Computed values

the aqueous cleavage of the Si-O bond of SiH2(OH)-OSiH3 (a cluster model of hydrogen silsesquioxane) by acid hydrolysis with H3O⁺, 3 further explicit waters, etchant at 1 mol/L, associative path
functional: PBE0-D3(BJ)/SMD//B3LYP-D4
remark: this method missed its lab check; in ωB97M-V/SMD it lies below a neighboring minimum, so is no barrier from that side; probably too high, as the hydronium must stay beside the bond
Gibbs energy of activation for TS1 measured from the separated reactants (Si-O formation and H transfer, 25 °C): 77.6 kJ mol⁻¹
Gibbs free energy of TS2 (Si–O bond cleavage with H transfer) relative to the separated reactants at 25 °C: 72.4 kJ mol⁻¹

the aqueous cleavage of the Si-H bond of SiHF2-H by OH⁻, 3 further explicit waters, etchant at 1 mol/L, associative path
functional: LC-ωPBE-D3(BJ)/SMD//B3LYP-D4
remark: this method missed its lab check; no saddle was found, so a constrained structure stands in for it
Gibbs energy of activation for TS1 measured from the separated reactants (Si-O formation and H transfer, 25 °C): 34.0 kJ mol⁻¹
Gibbs free energy of TS3 (Si–O bond formation with H transfer) relative to the separated reactants at 25 °C: 18.7 kJ mol⁻¹

Ti-N bond-breaking reaction in wet etching of an oxidized titanium nitride surface (modeled as the cluster Ti(OH)3-NHTi(OH)3) by aqueous HCl, via initial addition of the incoming ligand to the metal, 1 M etchant as a preformed complex, 3 added explicit waters
functional: ωB97M-V/SMD//B3LYP-D4
remark: this method missed its lab check; in ωB97M-V/SMD it lies below a neighboring minimum, so is no barrier from that side; includes the metal's uptake of water; the metal may hold too few waters; forms with a further bridge, which can be much lower, were left out
Gibbs free energy change at 25 °C from the separated reactants to transition state 1 (Ti-Cl bond-forming step): -45.1 kJ mol⁻¹

the aqueous cleavage of the Si-Si bond of SiH2(OH)-SiH2CH3 (a cluster model of carbon-doped silicon) by F⁻, 3 further explicit waters, etchant at 1 mol/L, associative path
functional: DLPNO-CCSD(T)/CBS//B3LYP-D4 plus ωB97M-V/SMD solvation
remark: this method missed its lab check; no saddle was found, so a constrained structure stands in for it
Gibbs free energy change at 25 °C from the separated reactants to transition state 1 (Si-F bond-forming step): 51.9 kJ mol⁻¹

combined attack of HF and H3O⁺ in aqueous solution that cleaves the Si–N bond at a SiH-NH vertex of the Si4(NH)6 cage (silicon nitride cluster model, H on the other vertices), with 3 extra water molecules treated explicitly, 1 mol L⁻¹ preassembled etchant, via an associative pathway
functional: PBE0-D3(BJ)/SMD//B3LYP-D4
remark: this method missed its lab check; in ωB97M-V/SMD it lies below a neighboring minimum, so is no barrier from that side
Gibbs free energy of the first transition state (Si-F bond formation and 3 H transfers) relative to the separated reactants at 25 °C: -27.3 kJ mol⁻¹
relative free energy of TS2 at 25 °C (Si-N cleavage, separated reactants taken as zero): -86.9 kJ mol⁻¹

aqueous cleavage of the Ti-N bond of Ti(NH2)3-NHTi(NH2)3 (a cluster model of a nitrogen-rich nitride of Ti) by H2O2 (keeping its O-O bond), 3 additional explicit water molecules, 1 M etchant, pathway in which the metal first binds the incoming group
functional: LC-ωPBE-D3(BJ)/SMD//B3LYP-D4
remark: this method missed its lab check; in ωB97M-V/SMD it lies below a neighboring minimum, so is no barrier from that side; includes the metal's uptake of water; the metal may hold too few waters; forms with a further bridge, which can be much lower, were left out
Gibbs energy of activation for TS1 measured from the separated reactants (Ti-O formation and H transfer, 25 °C): -383.1 kJ mol⁻¹

the aqueous oxidation of the Ge-Ge bond of Ge(OH)3-GeH3 (a cluster model of germanium) by H2O2, 3 further explicit waters, etchant at 1 mol/L, multistep oxidation
functional: r2SCAN-D4/SMD//B3LYP-D4
remark: this method missed its lab check; in ωB97M-V/SMD it lies below a neighboring minimum, so is no barrier from that side
Gibbs free energy of the first transition state (Ge-O bond formation and 2 H transfers) relative to the separated reactants at 25 °C: 57.2 kJ mol⁻¹

Si(OH)3–OSi(OH)3 + H3O⁺(aq) (Si–O acid hydrolysis, SiO2 cluster model), associative pathway, 2 additional explicit waters, etchant concentration 1 mol/L
functional: ωB97M-V/SMD//B3LYP-D4
remark: this method missed its lab check; in ωB97M-V/SMD it lies below a neighboring minimum, so is no barrier from that side; probably too high, as the hydronium must stay beside the bond
Gibbs energy of activation for TS1 measured from the separated reactants (Si-O formation and H transfer, 25 °C): 74.9 kJ mol⁻¹

Si–Si bond oxidation by HO2⁻ in water at a SiHF-Si edge site of the H-capped Si10 cage cluster modeling Si(100), 3 additional explicit water molecules, 1 M etchant, stepwise oxidation
functional: PBE0-D3(BJ)/SMD//B3LYP-D4
remark: this method missed its lab check; no saddle was found, so a constrained structure stands in for it
Gibbs free energy change at 25 °C from the separated reactants to transition state 1 (Si-O bond-forming step): 26.7 kJ mol⁻¹

Si–O bond cleavage in Si(OH)3-OSi(OH)3 (a cluster model of SiO2) by H3PO4 in aqueous solution, associative pathway, 3 additional explicit waters, etchant concentration 1 mol/L
functional: ωB97M-V/SMD//B3LYP-D4
remark: this method missed its lab check; in ωB97M-V/SMD it lies below a neighboring minimum, so is no barrier from that side
Gibbs free energy change at 25 °C from the separated reactants to transition state 1 (Si-O bond-forming step): 54.5 kJ mol⁻¹
ΔG‡(TS2, H transfer) measured from the separated reactants at 25 °C: 69.8 kJ mol⁻¹
ΔG(separated reactants → Si-O cleavage TS3) at 25 °C: 71.6 kJ mol⁻¹

aqueous cleavage of the Hf-N bond of Hf(NH2)3-NHHf(NH2)3 (a cluster model of a nitrogen-rich nitride of Hf) by HF2⁻, 3 additional explicit water molecules, 1 M etchant, pathway in which the metal first binds the incoming group
functional: ωB97M-V/SMD//B3LYP-D4
remark: this method missed its lab check; in ωB97M-V/SMD it lies below a neighboring minimum, so is no barrier from that side; includes the metal's uptake of water; the metal may hold too few waters; forms with a further bridge, which can be much lower, were left out
Gibbs free energy change at 25 °C from the separated reactants to transition state 1 (Hf-F bond-forming step): -319.8 kJ mol⁻¹

the aqueous cleavage of the Si-F bond of SiH2(SiH3)-F (a cluster model of silicon after a halogen's etch) by water, 3 further explicit waters, in pure water, associative path
functional: ωB97M-V/SMD//B3LYP-D4
remark: this method missed its lab check; no saddle was found, so a constrained structure stands in for it
Gibbs free energy change at 25 °C from the separated reactants to transition state 1 (Si-O bond-forming step): 22.5 kJ mol⁻¹

the aqueous cleavage of the Si-O bond of Si(OSiH3)3-OSiH3 (a cluster model of SiO2) by acid hydrolysis with H3O⁺, 3 further explicit waters, etchant at 1 mol/L, associative path
functional: LC-ωPBE-D3(BJ)/SMD//B3LYP-D4
remark: this method missed its lab check; the vibrations don't confirm a saddle; probably too high, as the hydronium must stay beside the bond
Gibbs free energy change at 25 °C from the separated reactants to transition state 1 (Si-O bond-forming step): 97.9 kJ mol⁻¹

cleavage of the Si–C bond in SiF3-CH2SiH3 (model cluster for SiC or SiCO) by aqueous F⁻, associative pathway, 3 additional explicit waters, etchant concentration 1 mol/L
functional: DLPNO-CCSD(T)/CBS//B3LYP-D4 plus ωB97M-V/SMD solvation
remark: this method missed its lab check; no saddle was found, so a constrained structure stands in for it; in ωB97M-V/SMD it lies below a neighboring minimum, so is no barrier from that side
Gibbs free energy change at 25 °C from the separated reactants to transition state 1 (Si-F bond-forming step): 33.5 kJ mol⁻¹

Ge–Ge bond scission in GeH2(GeH3)-GeH3 (Ge cluster model) by aqueous HF2⁻ in the presence of NH4⁺, 3 additional explicit water molecules, 1 M preassociated etchant, direct pathway without adduct formation
functional: ωB97M-V/SMD//B3LYP-D4
remark: this method missed its lab check; no saddle was found, so a constrained structure stands in for it; in ωB97M-V/SMD it lies below a neighboring minimum, so is no barrier from that side
G(TS1) − G(separated reactants) for Ge–F formation, Ge–Ge cleavage and H transfer at 25 °C: 149.6 kJ mol⁻¹
Gibbs free energy of TS2 (Ge–F bond formation) relative to the separated reactants at 25 °C: 149.8 kJ mol⁻¹

aqueous oxidation of the Si-Si bond of SiF-Si at a corner of a ten-atom cage cut from silicon and capped with H, as on a (111) face (a cluster model of silicon) by H2O2, 3 additional explicit water molecules, 1 M etchant, stepwise oxidation
functional: ωB97M-V/SMD//B3LYP-D4
remark: this method missed its lab check; in ωB97M-V/SMD it lies below a neighboring minimum, so is no barrier from that side
Gibbs energy of activation for TS1 measured from the separated reactants (Si-O formation and H transfer, 25 °C): 64.1 kJ mol⁻¹

the aqueous oxidation of the Ge-Si bond of Ge(SiH3)(OH)2-SiH3 (a cluster model of SiGe) by HO2⁻, 3 further explicit waters, etchant at 1 mol/L, multistep oxidation
functional: PBE0-D3(BJ)/SMD//B3LYP-D4
remark: this method missed its lab check; no saddle was found, so a constrained structure stands in for it
Gibbs free energy change at 25 °C from the separated reactants to transition state 1 (Ge-O bond-forming step): 27.1 kJ mol⁻¹

SiHF2-GeH3 + HO2⁻ reaction in aqueous solution (Si–Ge bond oxidation, SiGe cluster model), 3 additional explicit water molecules, 1 M etchant, stepwise oxidation
functional: ωB97M-V/SMD//B3LYP-D4
remark: this method missed its lab check; no saddle was found, so a constrained structure stands in for it; in ωB97M-V/SMD it lies below a neighboring minimum, so is no barrier from that side
Gibbs free energy change at 25 °C from the separated reactants to transition state 1 (Si-O bond-forming step): 18.3 kJ mol⁻¹

oxidative attack of H2O2 in water on the Si–Si bond of Si(OH)F-Si at a (100)-type edge of the hydrogen-terminated Si10 cage model of silicon, 3 additional explicit water molecules, 1 M etchant, stepwise oxidation
functional: r2SCAN-D4/SMD//B3LYP-D4
remark: this method missed its lab check; in ωB97M-V/SMD it lies below a neighboring minimum, so is no barrier from that side
Gibbs energy of activation for TS1 measured from the separated reactants (Si-O formation and H transfer, 25 °C): 34.0 kJ mol⁻¹

the aqueous oxidation of the Si-Si bond of Si(SiH3)F2-SiH3 (a cluster model of silicon) by H2O2 with HF, 3 further explicit waters, etchant at 1 mol/L, its parts already together, multistep oxidation
functional: LC-ωPBE-D3(BJ)/SMD//B3LYP-D4
remark: this method missed its lab check; in ωB97M-V/SMD it lies below a neighboring minimum, so is no barrier from that side
Gibbs energy of activation for TS1 measured from the separated reactants (Si-O formation and H transfer, 25 °C): 36.1 kJ mol⁻¹

aqueous cleavage of the Ga-O bond of Ga(OH)2(H2O)-OZn(OH)(H2O)2 (a cluster model of an oxide of In, Ga, Zn or Sn, such as IGZO or ITO) by oxalic acid, 3 additional explicit water molecules, 1 M etchant, pathway in which the metal first binds the incoming group
functional: ωB97M-V/SMD//B3LYP-D4
remark: this method missed its lab check; the vibrations don't confirm a saddle; includes the metal's uptake of water; the metal may hold too few waters; forms with a further bridge, which can be much lower, were left out
Gibbs free energy change at 25 °C from the separated reactants to transition state 1 (Ga-O bond-forming step): -18.1 kJ mol⁻¹

oxidative attack of H2O2 in water on the Si–Si bond of Si(OH)2-Si at a (100)-type edge of the hydrogen-terminated Si10 cage model of silicon, 3 additional explicit water molecules, 1 M etchant, stepwise oxidation
functional: r2SCAN-D4/SMD//B3LYP-D4
remark: this method missed its lab check; in ωB97M-V/SMD it lies below a neighboring minimum, so is no barrier from that side
Gibbs energy of activation for TS1 measured from the separated reactants (Si-O formation and H transfer, 25 °C): 51.6 kJ mol⁻¹

the aqueous cleavage of the Hf-N bond of Hf(NH2)3-NHHf(NH2)3 (a cluster model of a nitrogen-rich nitride of Hf) by HCl, 3 further explicit waters, etchant at 1 mol/L, its parts already together, a path on which the metal first binds the new group
functional: ωB97M-V/C-PCM//B3LYP-D4
remark: this method missed its lab check; the vibrations don't confirm a saddle; includes the metal's uptake of water; the metal may hold too few waters; forms with a further bridge, which can be much lower, were left out
Gibbs free energy change at 25 °C from the separated reactants to transition state 1 (Hf-Cl bond-forming step): -409.2 kJ mol⁻¹

the aqueous oxidation of the Ge-Si bond of GeH2(SiH3)-SiH3 (a cluster model of SiGe) by HO2⁻, 2 further explicit waters, etchant at 1 mol/L, multistep oxidation
functional: r2SCAN-D4/SMD//B3LYP-D4
remark: this method missed its lab check; the vibrations don't confirm a saddle
Gibbs free energy change at 25 °C from the separated reactants to transition state 1 (Si-O bond-forming step): 32.7 kJ mol⁻¹

aqueous cleavage of the Si-O bond of Si(OSi(OH)3)2F-OSi(OH)3 (a cluster model of SiO2) by water, associative reaction in pure water with 3 more waters included explicitly
functional: ωB97M-V/SMD//B3LYP-D4
remark: this method missed its lab check; in ωB97M-V/SMD it lies below a neighboring minimum, so is no barrier from that side
Gibbs free energy change at 25 °C from the separated reactants to transition state 1 (Si-O bond-forming step): 41.8 kJ mol⁻¹

Si–O bond cleavage in SiF3-OSiH3 (a cluster model of SiO2) by H2SO4 in aqueous solution, with 3 extra water molecules treated explicitly, 1 mol L⁻¹ preassembled etchant, via an associative pathway
functional: ωB97M-V/C-PCM//B3LYP-D4
remark: this method missed its lab check; in ωB97M-V/SMD it lies below a neighboring minimum, so is no barrier from that side
Gibbs free energy change at 25 °C from the separated reactants to transition state 1 (Si-O bond-forming step): 39.7 kJ mol⁻¹
ΔG‡(TS2, H transfer) measured from the separated reactants at 25 °C: 63.6 kJ mol⁻¹

rupture of the Si–H bond in SiF3-H on reaction with F⁻ in aqueous medium, associative pathway, 3 additional explicit waters, etchant concentration 1 mol/L
functional: ωB97M-V/SMD//B3LYP-D4
remark: this method missed its lab check; no saddle was found, so a constrained structure stands in for it
Gibbs free energy change at 25 °C from the separated reactants to transition state 1 (Si-F bond-forming step): 30.8 kJ mol⁻¹